Computed values

Q: What does HSE06-D3(BJ)//r2SCAN+rVV10 give for the reaction Si2H6(g) → Si2H5* + H* (dissociative adsorption) at the two atoms of one dimer (bare Si and bare Si) on otherwise Cl-covered Si(001)-2×1 (2.36 nm² cell) (remark: not checked against measurements)?
A: The reactant adsorption energy (negative if bound) is -0.86 eV and the energy of the product relative to the separated reactants is -2.59 eV.

Task: estimate the HSE06-D3(BJ)//r2SCAN+rVV10 result for the reaction O-H* + Zr(NMe2)4 → O-Zr(NMe2)3* + HNMe2 (first ligand exchange) on α-cristobalite SiO2(101) with 4.9 Q3 silanols (single Si-OH) per nm² (surface cell area 1.63 nm²) (remark: not checked against measurements).
Answer: reactant adsorption energy (negative if bound) -1.15 eV, reaction energy after desorption of the gaseous product, relative to the separated reactants -1.78 eV, best-site reaction energy including product desorption, from separated reactants to separated products (best of the sites found) -1.94 eV, reaction energy ΔE, separated reactants → adsorbed products (before desorption) -2.61 eV and energy cost of desorbing the gaseous product from the surface 0.83 eV